{"formula": "(001)-oriented orthorhombic ZrInSn surface", "sg": "Cmcm, No. 63", "case": "film 6.2 angstroms in thickness", "xc": "LDA", "D(E) averaged from about 0.2 eV below to about 0.2 eV above EF [states/eV per atom]": 0.744}
{"formula": "orthorhombic ScGaAlN3", "sg": "Cmc21, No. 36", "case": "substitutional yttrium on the scandium site, 1-in-4 replacement", "xc": "HSE06", "calculated widest band gap in the vicinity of the Fermi level [eV]": 3.994, "calculated HOMO-LUMO energy gap ΔEHL [eV]": 3.994}
{"formula": "hexagonal Lu5Ge3O", "sg": "P63/mcm, No. 193", "case": "neutral oxygen vacancy defect, 36-atom simulation cell, with respect to the elemental phases", "xc": "AM05", "remark": "doubtful: it includes the strain energy of another functional's geometry", "defect formation energy [eV]": 5.87}
{"formula": "cubic TiWMn4", "sg": "F-43m, No. 216", "case": "neutral hydrogen at an interstitial site, 24-atom simulation cell, with respect to the elemental phases", "xc": "r2SCAN", "defect formation energy [eV]": 0.31}
{"formula": "Cd5ZnSeTe5", "sg": "Cm", "xc": "HSE06", "calculated widest band gap in the vicinity of the Fermi level [eV]": 1.288, "calculated HOMO-LUMO energy gap ΔEHL [eV]": 1.288}
{"formula": "trigonal MgGa2SnO6", "sg": "P-3m1, No. 164", "case": "neutral tin vacancy defect, 40 atoms/cell", "xc": "LDA", "remark": "doubtful: the moment doesn't fit the electron count, so bands are partly filled on this k-mesh", "net spin magnetisation per cell [μ_B]": 3.17, "max. atomic spin moment ms [μ_B]": 0.504}
{"formula": "cubic Ti4Mn4Co4Sn3Ge", "sg": "P-43m, No. 215", "xc": "r2SCAN", "mixing energy relative to TiMnCoGe and TiMnCoSn in the F-43m structure [meV atom⁻¹]": 13.48}
{"formula": "monoclinic CaGe2O5", "case": "substitutional iron on the germanium site (6-fold site), 1-in-8 replacement", "xc": "r²SCAN+rVV10", "net spin magnetisation per cell [μ_B]": 4, "max. atomic spin moment ms [μ_B]": 3.171}